## hexagonal ruthenium monoboride [P-6m2, #187], -1.6% uniaxial deformation along [11-20]
AM05 results
density of electronic states g(E) within roughly 0.2 eV on either side of the Fermi level: 0.273 states/eV per atom
avg. Fermi velocity vF: 6.654 10⁵ m/s

## La2PbI2 [R-3m], +0.5% biaxial strain in the (001) plane
HSE06+D3 results
perpendicular strain ε⊥ along the (001) normal: -0.487 %

## rock salt tantalum carbide [Fm-3m, #225], under biaxial strain of -3.6% in the (111) plane
AM05 results
calculated electronic band gap: 0.00 eV

## orthorhombic PdAu4 [Immm, #71]
HSEsol results
density of electronic states g(E) within roughly 0.2 eV on either side of the Fermi level: 0.230 states/eV per atom

## LaBiS [P4/nmm]
vdW-DF-C09 results
remark: doubtful
density of electronic states g(E) within roughly 0.4 eV on either side of the Fermi level: 0.226 states/eV per atom

## rhombohedral RuGaO3 [R-3, #148], in the RuAlO3 lattice
PBEsol results
density of electronic states g(E) within roughly 0.2 eV on either side of the Fermi level: 0.403 states/eV per atom
spin polarisation near the Fermi level: -82.63 %
maximum local spin moment: 0.868 μB

## Hf2IrRhPd2Ga2 [P-4m2]
LDA results
calculated electronic band gap: 0.00 eV

## trigonal LuTiTaO6 [P-31c, #163]
HSE06 results
D_calc: 7.579 g/cm³
average nearest-neighbor distance ⟨dNN⟩: 1.993 Å
a-axis length: 5.146 Å
lattice constant c: 9.549 Å
Lu-site bond length averaged over the 6 nearest neighbours: 2.269 Å

## tetragonal RbMg4Sb3 [P4/mmm, #123], +1% strain along [001], no Poisson relaxation
r²SCAN results
hole conductivity effective mass (directional harmonic mean): 0.569 m₀
elastic strain energy: 0.333 meV atom⁻¹
stress along the uniaxial loading direction (positive for tension): 0.338 GPa

## antiperovskite Lu3AlC [Pm-3m]
LDA results
atomic volume: 19.8 Å3/atom

## vysotskite (palladium sulfide) [P4_2/m, #84], +2.4% strain along [100], no Poisson relaxation
HSE06 results
calculated Eg (direct): 1.058 eV
elastic strain energy: 5.256 meV atom⁻¹
stress along the uniaxial loading direction (positive for tension): 4.167 GPa
experiment: unstrained PdS (P42/m): band gap 1.6 eV

## zircon-type lutetium orthovanadate [I4_1/amd, #141], under biaxial strain of +3% in the (001) plane
PBEsol results
CBM effective mass: 1.13 m₀